Calculated properties

GGA-PBEsol run on hydroxylated (101) face of α-cristobalite SiO₂ with 4.9 OH nm⁻² present as single silanols, band of the Si-O stretch of OH bonded to Si (mixed with the bend of OH bonded to Si; motion of the slab's own bonds; the lower in wavenumber of 2 such; 2 modes per cell) at the reacting site after the step O-H* + MoOCl4 → O-MoOCl3* + HCl, lateral cell size 1.6 nm² (remark: not checked against measurements; the product may have lower forms; less sure, as it couples to atoms that were held; rough, from few k-points) finished: infrared intensity (per cell, summed over both in-plane directions) = 820 km/mol
GGA-PBEsol run on Si(111), with one OH on each top Si atom, band of the antisymmetric Si-O stretch of O bonded to two Si (one mode per cell) at the reacting site after the step O-H* + SiMe3(NMe2) → O-SiMe3* + HNMe2, 1.2 nm² cell (remark: not checked against measurements; an idealized termination; the product may have lower forms; rough, from few k-points) finished: infrared intensity (per cell, summed over both in-plane directions) = 2.3 km/mol